* 4H-SiC, substitutional boron on the carbon site adjacent to the hydrogen interstitial, quasi-cubic C site, spin moment 1 μB in charge state -1 and 0 μB in charge state -2: HISS (remark: one charge is never the lowest (negative U); the pair isn't bound at some charges; one vibration describes it poorly; from an extrapolated curve; such barriers missed their lab check, and real ones can be far lower) electron capture barrier from Marcus theory (initial charge state -1) 0.03 eV